wurtzite AlN with Ca on 8.33% of the cation sites and Si on 8.33% of the cation sites, (0001) film at +2% biaxial strain, one quasi-random Al40Ca4Si4N48 cell; DFT-LDA (remark: not checked against measurements); longitudinal sound velocity v$_{33}$^D: 9.89 km/s
Gd-substituted wurtzite GaN (33.3% cation-site substitution), (0001) film, -2% biaxial strain, one Ga$_{32}$Gd$_{16}$N$_{48}$ SQS; r²SCAN (remark: not checked against measurements); longitudinal sound velocity v$_{33}$^D: 6.03 km/s
wurtzite GaN with 25% Mg and 25% Ge on the cation sublattice, cell and ions relaxed to zero stress, single Ga$_{24}$Mg$_{12}$Ge$_{12}$N$_{48}$ SQS cell; r2SCAN+rVV10 (remark: not checked against measurements); longitudinal sound velocity v$_{33}$^D: 8.05 km/s
B-substituted wurtzite AlN (4.17% cation-site substitution), cell and ions relaxed to zero stress, single Al$_{46}$B$_2$N$_{48}$ SQS cell; DFT-LDA; longitudinal sound velocity v$_{33}$^D: 11.07 km/s
Gd-substituted wurtzite Al$_{0.75}$Sc$_{0.25}$N (2.08% cation-site substitution), cell and ions relaxed to zero stress, single Al$_{35}$Sc$_{12}$GdN$_{48}$ SQS cell; DFT-LDA; longitudinal sound velocity v$_{33}$^D: 8.86 km/s
wurtzite ZnO with Li on 4.17% of the cation sites and In on 4.17% of the cation sites, stress-free, one quasi-random Zn44Li2In2O48 cell; r²SCAN (remark: not checked against measurements); longitudinal sound velocity v$_{33}$^D: 6.28 km/s
w-ZnO with 4.17% Ga and 2.08% compensating vacancies on the cation sublattice, cell and ions relaxed to zero stress, single Zn$_{45}$Ga$_2$O$_{48}$ SQS cell; r2SCAN+rVV10 (remark: not checked against measurements); longitudinal sound velocity v$_{33}$^D: 6.31 km/s
wurtzite GaN with 8.33% Ca and 8.33% Hf on the cation sublattice, (0001) film, 0% biaxial strain, one Ga$_{40}$Ca$_4$Hf$_4$N$_{48}$ SQS; r2SCAN+rVV10 (remark: not checked against measurements); longitudinal sound velocity v$_{33}$^D: 7.07 km/s